{"compound": "TeO₃", "space_group": "No. 167", "system": "-4.5% biaxial strain parallel to (112̄0)", "method": "PBEsol+D3(BJ)", "static dielectric constant": 13.7}
{"compound": "TaAlBa₂O₆", "space_group": "No. 225", "method": "r2SCAN+D3(BJ)-ATM", "static dielectric constant": 23.3}
{"compound": "MgZnTe2", "space_group": "P-4m2", "system": "-1.5% biaxial strain in the (001) plane", "method": "r2SCAN+D4", "static dielectric constant": 8.7}
{"compound": "CaO", "space_group": "No. 216", "method": "PBEsol", "static dielectric constant": 7.0, "measured": "CaO (NaCl type, Fm-3m): static permittivity = 12"}
{"compound": "ZrGeO₄", "space_group": "No. 65", "method": "PBEsol", "static dielectric constant": 24.4}
{"compound": "Al₂Ga₂S₂Te₃Se", "space_group": "No. 1", "method": "r2SCAN", "static dielectric constant": 9.6}
{"compound": "Cd₂SrRb₂O₄", "space_group": "No. 12", "method": "PBEsol", "static dielectric constant": 10.1}
{"compound": "Na₂Rb₂SeTe", "space_group": "No. 99", "system": "fixed Cs₂Na₂SeTe cell", "method": "PBEsol", "static dielectric constant": 10.9}